According to r²SCAN, modderite (cobalt arsenide) has a site-projected magnetic moment of Co of 0.38 Bohr magnetons.